Simulation summary

(001)-oriented Cs2Se2S surface [#26] by r2SCAN meta-GGA => surface energy γ 0.09 J/m2
(100)-oriented Zr6Ta2O17 surface [#46] by r2SCAN meta-GGA => surface energy γ 1.61 J/m2
Sc3TiN4 [Cmmm], (010) surface by r2SCAN meta-GGA => surface energy γ 1.41 J/m2
(111)-oriented Ag2InGaTe2Se2 surface [#1] by r2SCAN meta-GGA => surface energy γ 0.30 J/m2
SrHgZn4 [P-6m2], (21-30) surface by r2SCAN meta-GGA => surface energy γ 0.82 J/m2
Mg2CuGa4 [P4/mmm], (110) surface by r2SCAN meta-GGA => surface energy γ 0.70 J/m2
(111)-oriented Mo2TcGe surface [#131] by GGA-PBEsol => surface energy γ 2.67 J/m2
MoSi12As6 [R-3], (0001) surface by r2SCAN meta-GGA => surface energy γ 0.31 J/m2
(210)-oriented Nb3Ag surface [#223] by r²SCAN+rVV10 => surface energy γ 2.48 J/m2
Er2O2(SO4) [#15], (20-1) surface by r2SCAN meta-GGA => surface energy γ 0.83 J/m2
(112)-oriented AgIn(SeO4)2 surface [#12] by r2SCAN meta-GGA => surface energy γ 0.38 J/m2
(101)-oriented LiAgGa2S4 surface [#82] by r²SCAN+rVV10 => surface energy γ 0.66 J/m2
(100)-oriented SnPo surface [#225] by r²SCAN+rVV10 => surface energy γ 0.34 J/m2
(101)-oriented KPbAs surface [#62] by r²SCAN+rVV10 => surface energy γ 0.34 J/m2
(010)-oriented ordered GeAs1.5P0.5 surface [#8] by r2SCAN meta-GGA => surface energy γ 0.64 J/m2
(001)-oriented TaSbO4 surface [#33] by r²SCAN+rVV10 => surface energy γ 0.83 J/m2
Cu(CO)(BF4) [R3m], (01-15) surface by r²SCAN+U+rVV10 => surface energy γ 0.19 J/m2
LiZrSe2 [P63/mmc], (10-14) surface by r2SCAN meta-GGA => surface energy γ 0.78 J/m2
barium orthotitanate (Ba2TiO4) [#14], (001) surface by r2SCAN meta-GGA => surface energy γ 0.68 J/m2
(103)-oriented Sr21La6O26 surface [#71] by r2SCAN meta-GGA => surface energy γ 0.75 J/m2
La4O [Pm-3m], (100) surface by r²SCAN+rVV10 => surface energy γ 0.82 J/m2
(11-20)-oriented CrTi3(PO4)6 surface [#146], non-spin-polarized by r2SCAN meta-GGA (remark: may be polar) => surface energy γ 1.06 J/m2
(010)-oriented Sr2MgTeO6 surface [#12] by r2SCAN meta-GGA => surface energy γ 1.37 J/m2
(10-10)-oriented CsFeF6 surface [#148] by r2SCAN meta-GGA (remark: perhaps lowered by a distortion) => surface energy γ 0.11 J/m2
(012)-oriented Ca6FeN5 surface [#62] by r2SCAN meta-GGA => surface energy γ 0.85 J/m2
(31-3)-oriented Ga3BN4 surface [#8] by r2SCAN meta-GGA => surface energy γ 1.39 J/m2
(01-18)-oriented NaTi3W2Fe2Co3As6 surface [#156], non-spin-polarized by r2SCAN meta-GGA (remark: may be polar) => surface energy γ 1.70 J/m2
Cs4Ti3SiB4O16 [I-42m], (110) surface by r2SCAN meta-GGA => surface energy γ 0.45 J/m2
ScW2C3 [P63/mmc], (0001) surface by GGA-PBEsol => surface energy γ 3.59 J/m2
(100)-oriented Ba3Bi4O12 surface [#204] by GGA-PBEsol => surface energy γ 0.69 J/m2
(102)-oriented LaCuSbO surface [#129] by r²SCAN+rVV10 => surface energy γ 0.79 J/m2
(101)-oriented ordered Ga2Te1.75Se1.25 surface [#6] by r²SCAN+rVV10 (remark: may be polar) => surface energy γ 0.52 J/m2